Computed values

Compound; Space group; System; Theory; Remark; Result
gray Se; -; +1% uniaxial strain parallel to [0001]; r2SCAN+D3(BJ); -; average Poisson strain -0.702 %
Hg3ZnSeTe3; Pmm2; -; Stillinger-Weber (force field); -; atomic volume 30.9 Å³ per atom
NaCa2PO; P4/mmm; -; GGA-PBEsol; -; electron effective mass m* 0.24 m0
Cu2ZnCl4; I-42m; -; optB88-vdW; -; formation energy per atom -0.91 eV atom⁻¹
Ba2Sc2O5; C2/m; -; MACE-MPA-0 (machine-learned potential); -; atomic volume 17.2 Å³ per atom
PdNi2Ge4; R-3m; -; r2SCAN+rVV10; -; atomic volume 15.0 Å³ per atom
Cs2PdSe2; Immm; -; r²SCAN; -; static dielectric constant 9.3
FeGa2Si; P63/mmc; -; PET-OMat-S (machine-learned potential); doubtful: the cell is unstable against strain in DFT; "elastic stiffness constant C44 37.73 GPa; ν (Hill average) 0.371; isotropic aggregate VP 4.973 km s⁻¹; speed of sound (shear waves, polycrystal) 2.249 km s⁻¹; Debye temperature from elastic constants 314.1 K"